Simulation summary

When the (110) surface of GaAl2P3 (space group Cmc21) (7.6 Å film) is calculated with HSE06, the computed band-gap energy is 2.64 eV.
We ran vdW-DF-cx on a neutral In vacancy in V6MnIn (space group Pm-3) (32-atom cell) and found that its near-Fermi-level density of states (DOS, window half-width ≈ 0.4 eV) is 1.227 states/eV per atom.